First-principles data

Task: estimate the r2SCAN result for an oxygen vacancy in a stack of a-HfO2 between two TiN(001) electrodes (in a-HfO2, 9.2 Å from the outermost atomic plane of the electrode at interface 1, coordinated by 3 Hf, 8.6×10¹³ cm⁻²) (remark: one site in one model; includes a wider rearrangement of the stack; a lone defect's would differ; not checked against measurements).
Answer: formation energy with the electron reservoir at the electrode Fermi level and O2 molecules as the atomic reservoir 6.09 eV, ΔE(O at this site → O interstitial inside the metal electrode), negative if downhill 7.68 eV, reaction energy for O scavenging from this site by an existing N vacancy in the electrode (negative = exothermic) 1.46 eV and segregation energy of this site's O to the nearer interface (negative = segregation favored) 1.91 eV